1. MgNbOsGa(110) slab [F4̄3m, No. 216], 11.0 Å film: HISS+SOC electron work function 4.3 eV
2. V4Cr [R-3m], (10-11) surface, 10.3 Å film: HSEsol calculated band gap Eg 0.0 eV
3. Pb₄SnS₂Se₃ [Cm, No. 8]: TM (remark: doubtful: the gap is so narrow that the bands may be inverted) effective mass of electrons 0.11 m0
4. Rb₃Na₆Sb₂AsO₁₂ [I222, No. 23]: LAK (remark: doubtful: it includes the strain energy of another functional's geometry) formation energy -1.9 eV atom⁻¹
5. InGa₃ [I4/mmm, No. 139]: HSE06 (remark: doubtful: it includes the strain energy of another functional's geometry) formation energy 0.1 eV atom⁻¹
6. Sr₂HfIrO₆ [C2/m, No. 12]: HISS largest atomic spin magnetic moment 0.634 μ_B
7. Ba4Cu4TeSSe4 [P-1]: r²SCAN effective mass of electrons 0.30 m0
8. AgSO4 [P-1], Br substituting for S, 1 in 6: r²SCAN ΔE_sub 7.8 eV
9. Hf3Co4Ge4 [Immm]: r²SCAN electronic density of states near the Fermi level (within about 0.4 eV) 0.626 states/eV per atom
10. Ba2ZnO3 [C2/c], Ge substituting for Zn, 1 in 4: BEEF-vdW (remark: doubtful: it includes the strain energy of another functional's geometry) ΔE_sub 0.8 eV
11. MgMoF₆ [C2/m, No. 12]: HSE06+D3(BJ) calculated largest energy gap near the Fermi level 3.332 eV, calculated energy of the lowest unoccupied state relative to the highest occupied state 2.222 eV, largest atomic spin magnetic moment 1.278 μ_B
12. Hf₂Zr₃BN₄ [C2/m, No. 12]: PBEsol formation energy -1.7 eV atom⁻¹
13. CrTi3TaC5 [R3m], Nb substituting for Ti (site 3 of 3), 1 in 12: r²SCAN cell parameter a 3.088 Å, unit cell dimension c 37.08 Å, ⟨d⟩ from the doped site to its 6 NNs 2.195 Å, relative change in volume per atom 0.683 %
14. Hg₂Zn₃Se₃Te₂(112̄0) slab [R3m, No. 160], 6.3 Å film: PBEsol electron affinity χ 4.1 eV
15. Cr₇Co [Im3̄m, No. 229], far pair: r²SCAN (remark: doubtful) electronic density of states near the Fermi level (within about 0.4 eV) 0.399 states/eV per atom, spin polarization P close to the Fermi level 69.23 %, net spin magnetic moment per cell 6.373 μ_B, largest atomic spin magnetic moment 2.527 μ_B
16. FrCuCl₃ [C2/c, No. 15]: HISS (remark: doubtful) calculated largest energy gap near the Fermi level 3.498 eV
17. Sr₂Pd₂Zn₃ [C2/m, No. 12]: r2SCAN+D3(BJ)-ATM electronic density of states near the Fermi level (within about 0.2 eV) 0.404 states/eV per atom
18. Zr3MoV2Si3 [Amm2]: PET-OMat-S (machine-learned potential) formation energy -0.7 eV atom⁻¹
19. Mg₇HgS₂Te₆ [Pm, No. 6]: PBEsol harmonic average of the effective mass of holes over crystal directions 0.358 m0, ΔH_mix relative to Mg₄STe₃ (R3m) and Hg₄STe₃ (R3m) -9.334 meV/atom
20. Y₅RuIr₄ [P4/mmm, No. 123]: r²SCAN V/N 20 Å^3/atom
21. MnSnS₄ [P2/m, No. 10], atomically thin sheet, 1 layer: rVV10 electron affinity χ 6.4 eV
22. W₃MoS₄Se₂Te₂ [P3m1, No. 156], chlorine at the sulfur position (site 4 of 4), 1 in 16: PBEsol (remark: doubtful: it includes the strain energy of another functional's geometry) ΔE_sub 1.5 eV
23. TiTaNbRu₃ [P4mm, No. 99]: r²SCAN electronic density of states near the Fermi level (within about 0.2 eV) 0.727 states/eV per atom
24. TaW₄S₈Se₂ [Cm, No. 8]: r2SCAN+D3(BJ)-ATM formation energy -1.0 eV atom⁻¹